Calculated properties

With r2SCAN, we obtain for MoP2 [P63/mmc] an energy of formation of -0.53 eV/atom. With rev-vdW-DF2, we obtain for AuBrCl2 [C2/m] an energy of formation of -0.30 eV/atom. Calculations on Rb(AsF3)(BF4) [P-1] with r2SCAN yield an energy of formation of -2.83 eV/atom. With rev-vdW-DF2, we obtain for GeCl3 [R-3] an energy of formation of -0.98 eV/atom. With r2SCAN, we obtain for NiZn [Cmmm] an energy of formation of -0.21 eV/atom. Calculations on InTaS2 [P-6m2] with r²SCAN+rVV10 yield an energy of formation of -1.02 eV/atom. Calculations on tetragonal tungsten disilicide [I4/mmm] with r2SCAN yield an energy of formation of -0.31 eV/atom. Experimentally, it has a formation enthalpy of -92.9 kJ/mol, or -0.321 eV/atom (tetragonal). With r²SCAN+rVV10, we obtain for NaSnP [P6_3mc] an energy of formation of -0.39 eV/atom. Calculations on stannite Cu2CdSiTe4 [I-42m] with HSE06 yield an energy of formation of -0.31 eV/atom. With PBE0, we obtain for lithium oxide [Fm-3m] an energy of formation of -1.90 eV/atom. As measured, Li2O (Fm-3m) has a formation enthalpy of -142.4 kcal/mol (fluorite type, 298 K). Calculations on AlSbI5 [C2/m] with r²SCAN+D4 yield an energy of formation of -0.53 eV/atom. With r2SCAN, we obtain for PtGaSi [F-43m] an energy of formation of -0.54 eV/atom. Calculations on CaMgCd4 [F-43m] with PBEsol yield an energy of formation of -0.20 eV/atom. Calculations on GeAsH [P3m1] with PBEsol yield an energy of formation of 0.09 eV/atom. Calculations on Zn3In2O6 [R3m] with r2SCAN yield an energy of formation of -1.65 eV/atom. Calculations on rubidium dititanate [C2/m] with HSE06 yield an energy of formation of -2.77 eV/atom. With r2SCAN, we obtain for KHoTi2O6 [Pbcm] an energy of formation of -3.33 eV/atom. With HSE06, we obtain for YSbO4 [P2/c] an energy of formation of -2.44 eV/atom. Calculations on Cs2KLaCl6 [Fm-3m] with r²SCAN+rVV10 yield an energy of formation of -2.52 eV/atom. With r2SCAN, we obtain for TbTl9 [P2/m] an energy of formation of -0.07 eV/atom. Calculations on KBaScF6 [P3m1] with r2SCAN yield an energy of formation of -4.00 eV/atom. With vdW-DF-cx, we obtain for Nb2Sb3S5 [P-6m2] an energy of formation of -0.66 eV/atom. Calculations on zinc acetylide [P-3m1] with r²SCAN+rVV10 yield an energy of formation of 0.06 eV/atom. Calculations on LuRh3B2 [P6/mmm] with PBEsol yield an energy of formation of -0.73 eV/atom.